DFT results

DFT-PBEsol run on polar Pca2₁ ZrO2 containing La on 6.25% of cation sites together with compensating O-site vacancies on 1.56% of O sites, clamped to the polar phase's (001) plane at -2% biaxial strain, in its own lowest orientation, one quasi-random Zr30La2O63 cell (remark: not checked against measurements) finished: shortest edge of the pseudocubic cell = 4.975 Å, middle edge of the pseudocubic cell = 5.179 Å, longest edge of the pseudocubic cell = 5.307 Å
DFT (LDA) run on polar orthorhombic (Pca21) HfO2 with Sr on 6.25% of the cation sites and compensating vacancies on 3.12% of the O sites, clamped to the polar phase's (111) plane at 0% biaxial strain, in its own lowest orientation, one quasi-random Hf30Sr2O62 cell (remark: not checked against measurements) finished: shortest edge of the pseudocubic cell = 4.981 Å, middle edge of the pseudocubic cell = 5.048 Å, longest edge of the pseudocubic cell = 5.204 Å